First-principles data

| compound | symmetry | system | functional | result |
|---|---|---|---|---|
| Ba1 O15 Pb4 Ti3 Zr2 | Pm | - | DFT (r2SCAN) | first-neighbor distance r(Ti–O) 1.75 Å; first-neighbor distance r(Zr–O) 1.97 Å; first-neighbor distance r(Pb–O) 2.40 Å; first-neighbor distance r(Ba–O) 2.79 Å |
| barium palladium antimonide (Ba$_{5}$Pd$_{2}$Sb) | I4/mcm | recoil-free γ-ray resonance absorption by antimony-121 | DFT (r2SCAN) | isomer shift at Sb nuclei (InSb standard) 1.13 mm/s; Sb quadrupole coupling constant -0.59 mm/s; V$_{zz}$ at the Sb nucleus 1.35 ×10²¹ V/m²; asymmetry parameter of the electric field gradient at Sb 0.00 |
| lanthanum chromium antimonide (LaCrSb$_{3}$) | Pbcm | - | r2SCAN+rVV10 | La 5d PDOS per atom integrated over occupied states 2.2; centre of gravity of the occupied La 5d states with respect to the Fermi energy -2.79 eV; La 4f PDOS per atom integrated over occupied states 0.2; centre of gravity of the occupied La 4f states with respect to the Fermi energy -1.68 eV; Cr 3d PDOS per atom integrated over occupied states 5.0; centre of gravity of the occupied Cr 3d states with respect to the Fermi energy -2.14 eV |
| CH$_{4}$AgClN$_{2}$S | Pbca | - | r2SCAN+rVV10 | electron band mass 1.00 m0 |
| Sc$_{4}$PdZn$_{2}$In intermetallic | R$\bar{3}$m | - | DFT (r2SCAN) | cell volume per atom 19.3 Å3/atom |
| silver zirconium fluoride (Ag$_{3}$ZrF$_{8}$) | Pm$\bar{3}$m | - | DFT (r2SCAN) | N(E$_{F}$) 0.70 per eV per atom |
| potassium plutonium oxide (K$_{3}$Pu$_{2}$O$_{7}$) | Cmc2$_{1}$ | - | r2SCAN+U | cell volume per atom 16.6 Å3/atom |
| As2 P1 Sr1 | C2/m | - | DFT (r2SCAN) | CIE 1976 lightness 68; CIE a* -1; yellowness (b*) -1; chroma in the CIE L*a*b* colour space 2 |
| V4MnSi3 | I4/mcm | - | DFT (r2SCAN) | theoretical E$_{g}$ 0.00 eV |
| HfZrPt2 | Amm2 | - | DFT (r2SCAN) | CIE 1976 lightness 76; CIE a* 3; yellowness (b*) 4; chroma in the CIE L*a*b* colour space 5 |
| MgAg4Sn | C2/m | - | DFT (r2SCAN) | CIE 1976 lightness 90; CIE a* -1; yellowness (b*) 4; chroma in the CIE L*a*b* colour space 4 |
| Mn2Pd2PtCu2 | C2/m | - | DFT (r2SCAN) | cell volume per atom 13.9 Å3/atom |